Q: What does SevenNet-l3i5 (machine-learned potential) give for BaZn2MgSi2O8 [P-3]?
A: The formation energy is -2.48 eV/atom.

Task: estimate the HSE result for TaRuAl [Cmcm, No. 63].
Answer: formation energy -0.58 eV/atom

Task: estimate the optPBE-vdW result for NiInGe [F-43m].
Answer: formation energy -0.10 eV/atom

Q: What does HSE give for Ag2ScBO4 [I-4, No. 82]?
A: The formation energy is -1.87 eV/atom.

Q: What does GGA-PBEsol give for Ni5PdCu2 [I4/mmm, No. 139]?
A: The formation energy is 0.05 eV/atom.

Task: estimate the r²SCAN result for CdSiO3 [R-3, No. 148].
Answer: formation energy -2.21 eV/atom
Experiment gives CdSiO3 (phase not stated) a formation enthalpy of -1189 kJ/mol, or -2.465 eV/atom (298 K).

Task: estimate the GGA-PBEsol result for PdNiSn [P42/mmc, No. 131].
Answer: formation energy -0.26 eV/atom

Task: estimate the r2SCAN+rVV10 result for Ag8B3C [Pm-3m, No. 221] (remark: doubtful: it includes the strain energy of another functional's geometry).
Answer: formation energy 0.98 eV/atom

Q: What does GGA-PBEsol give for Sr2AuSb [Fm-3m, No. 225]?
A: The formation energy is -0.91 eV/atom.

Task: estimate the HSE result for CdHg6S7 [R3m, No. 160].
Answer: formation energy -0.33 eV/atom

Task: estimate the r2SCAN+rVV10 result for VPd2Al [Fm-3m, No. 225] (remark: not the ground state).
Answer: formation energy -0.51 eV/atom

Q: What does HSE give for Fe4CoNiB4 [C2/m, No. 12]?
A: The formation energy is -0.16 eV/atom.

Q: What does GGA-PBEsol give for Ba3ZnCdSb4 [Cm]?
A: The formation energy is -0.78 eV/atom.

Q: What does SCAN give for TaNb2MoP4 [P3m1]?
A: The formation energy is -0.90 eV/atom.

Task: estimate the HSE result for AgSbSn [Pmc21, No. 26] (remark: doubtful: it includes the strain energy of another functional's geometry).
Answer: formation energy 0.10 eV/atom

Q: What does r2SCAN+rVV10 give for NiGe2 [Pnnm, No. 58]?
A: The formation energy is -0.09 eV/atom.